DFT (PBE) predicts that Sn₂Au₃Ni₃ (space group Pm, No. 6) (+1% isotropic strain within the (001) plane) (remark: doubtful: the average over energy may be far from the value at the Fermi level itself, and can even change the other way) has a DOS near EF (about ±0.2 eV) of 0.516 states/eV per atom.
rVV10 gives L10 PdZn (space group P4/mmm) (+1.6% uniaxial strain along [001]) (remark: without LO-TO splitting) a maximum zone-center phonon frequency (no LO-TO splitting) of 191 cm-1.
DFT (PBE) gives Ru₃Pt₂ (space group I4/mmm, No. 139) (-0.8% isotropic strain within the (001) plane) a lattice strain perpendicular to the (001) planes of 0.754 %.
MACE-MPA-0 (machine-learned potential) predicts that Hf5Si4N (space group R-3m) (remark: without LO-TO splitting) has a maximum zone-center phonon frequency (no LO-TO splitting) of 391 cm-1.
PET-OMAD-S (machine-learned potential) gives Mo₃Hf₂N₅ (space group R3̄m, No. 166) a lowest zone-center optical phonon frequency (negative if imaginary) of -171.6 cm-1.
DFT (r2SCAN) predicts that ZrTiSi2 (space group Pmmm) (at 8 GPa) (remark: doubtful: the k-mesh, or the interpolation on it, may be too coarse) has a DOS near EF (about ±0.2 eV) of 0.434 states/eV per atom and an average Fermi velocity of 5.662 10⁵ m/s.
SevenNet-l3i5 (machine-learned potential) predicts that FeBi₂ScO₆ (space group R3, No. 146) (+1% isotropic strain within the (0001) plane) has a ΔE vs. the undeformed cell of 2.168 meV atom⁻¹ and a direction-averaged in-plane stress σip (positive for tension) of 2.561 GPa.
r²SCAN+rVV10 predicts that niobium(IV) selenide (NbSe₂) (space group P6₃/mmc, No. 194) has a DOS near EF (about ±0.2 eV) of 0.885 states/eV per atom.
DFT (PBEsol) predicts that Cd3ZnS2Se2 (space group Cmm2) (remark: without LO-TO splitting) has a maximum zone-center phonon frequency (no LO-TO splitting) of 279 cm-1.
SevenNet-l3i5 (machine-learned potential) gives PbHfBa₂O₆ (space group P4/mmm, No. 123) (+3% [100] uniaxial strain) a ΔE vs. the undeformed cell of 8.620 meV atom⁻¹ and a σ_uniaxial (tensile > 0) of 5.685 GPa.
SevenNet-0 (machine-learned potential) predicts that Ge3HfF10 (space group Pmmm) has a cell volume per atom of 12.3 Å^3/atom.
DFT (PBEsol) gives a sheet of Ga4Te2SeS (+2% uniaxial strain along a shortest lattice vector, other dimensions held) (remark: doubtful) an E_vac − E_CBM of 4.23 eV.